Simulation summary

W diffusion along the (20$\bar{2}$1)[1$\bar{2}$10] symmetric tilt grain boundary in hcp Ru / r2SCAN (remark: this method missed its lab check) / migration energy of the W–vacancy pair on Ru sites along [1$\bar{2}$10] 1.29 eV / migration energy of the W–vacancy pair on Ru sites along [10$\bar{1}$$\bar{4}$] 2.53 eV
CuAu-I ordered InGaAs$_{2}$, Cr on the Ga site (Cr$_\text{Ga}$), ordered phase of the alloy, minimum-energy defect configuration at each q / HSE06 (remark: not checked against measurements) / ΔE$_{f}$ (q = 0) at a hydrostatic volume change ΔV/V$_{0}$ = -1.5% 2 meV / ΔE$_{f}$ (q = 0) at a hydrostatic volume change ΔV/V$_{0}$ = +1.5% -3 meV / strain-induced shift in formation energy under -2% in-plane biaxial strain on (001), charge state q = 0 93 meV / strain-induced shift in formation energy under +2% in-plane biaxial strain on (001), charge state q = 0 -98 meV / change in defect formation energy at -1% strain under uniaxial stress along [100] of the tetragonal cell for charge state 0, most favorable orientation -10 meV / change in defect formation energy at +1% strain under uniaxial stress along [100] of the tetragonal cell for charge state 0, most favorable orientation -55 meV